1. Cu2ZnSiSeS3 (space group Cm, No. 8): r²SCAN+rVV10 lattice thermal conductivity along a at 300 K by the Boltzmann equation in r2SCAN 7.76 W/(m K), lattice thermal conductivity along b at 300 K by the Boltzmann equation in r2SCAN 6.65 W/(m K), lattice thermal conductivity along c at 300 K by the Boltzmann equation in r2SCAN 7.05 W/(m K), free path beyond which half of the heat is carried at 300 K by the Boltzmann equation in r2SCAN 168.1 nm, mean lattice thermal conductivity with one isotope of each element at 300 K by the Boltzmann equation in r2SCAN 7.18 W/(m K), share of the heat-carrying phonons' scattering that is by four-phonon collisions at 300 K by the Boltzmann equation in r2SCAN 12.9 %